Computed values

Within r²SCAN+rVV10, a Si atom (in Cl3Si; bonded to 3 Cl, and to As of the surface) of the adsorbed product of the step Si2Cl6 → SiCl3* + SiCl3* (SiCl3 = trichlorosilyl) on clean GaAs(110) (adsorption density 0.74 nm⁻²) (remark: the product may have lower forms) is found to have a shortest Si–Cl bond length of 2.03 Å, a longest Si–Cl bond of 2.07 Å, a Si–As bond length to the surface of 2.33 Å and a vertical distance above the highest heavy atom of the adsorbate-free surface of 1.6 Å.
A Si atom (in Cl5Si2; bonded to 2 Cl and Si, and to Si of the surface) of the adsorbed product of the step Si-H* + Si2Cl6 → Si-Si(SiCl3)Cl2* + HCl (SiCl3 = trichlorosilyl) on hydrogen-passivated Si0.5Ge0.5(100)-2×1 surface (one H on each dimer atom) (adsorption density 0.82 nm⁻²) was studied in r²SCAN+rVV10 (remark: one random arrangement of the alloy; the product may have lower forms), where its shortest Si–Cl bond length equals 2.06 Å, its longest Si–Cl bond equals 2.07 Å, its internuclear distance of the silicon-silicon bond equals 2.33 Å, its length of the Si–Si bond to the surface equals 2.34 Å and its vertical distance above the highest heavy atom of the adsorbate-free surface equals 2.0 Å.